Compound, Case, Functional, Remark, Result
InGaZnO₄ in a low-density amorphous state at 4.75 g/cm³, "O atom (bonded to 2 Ga and 1 Zn; 2.98 Å from the defect) at an O vacancy (charge 0; the missing O was bonded to 2 In and 1 Ga; nearest metals Ga at 1.4 Å, In at 1.7 Å, In at 2.3 Å, Ga at 3.3 Å and Zn at 3.8 Å)", HSE06 on r²SCAN geometries, such values missed their lab check; a learned potential made the glass, ¹⁷O C_Q 5.66 MHz
amorphous 3:1:2 indium-gallium-zinc oxide, "O atom (bonded to 2 In and 2 Zn at 1.93 to 2.29 Å), defect-free, quenched sample 3", r²SCAN, such values missed their lab check; a learned potential made the glass, ¹⁷O C_Q -1.83 MHz; η (EFG) 0.38
"indium gallium oxide (amorphous, 1 In per 1 Ga)", "O atom (bonded to 2 In and 1 Ga at 1.80 to 2.19 Å), defect-free, quenched sample 3", HSE06 on r²SCAN geometries, such values missed their lab check; a learned potential made the glass, ¹⁷O C_Q 5.33 MHz